DFT results

- monolayer PtTe2 on Mo(111): r²SCAN+rVV10 (remark: the sheet didn't stay whole) work per unit area to rigidly separate the interface 2.69 J m⁻², vertical separation d<sub>z</sub> at the interface 1.83 Å, contact work function 4.06 eV, VL shift on addition of the two-dimensional layer 0.639 eV
- 1L-PtSe<sub>2</sub> on a ruthenium (10-10) electrode: r²SCAN+rVV10 (remark: the sheet didn't stay whole) work per unit area to rigidly separate the interface 2.45 J m⁻², vertical separation d<sub>z</sub> at the interface 1.88 Å, contact work function 4.83 eV, VL shift on addition of the two-dimensional layer 0.315 eV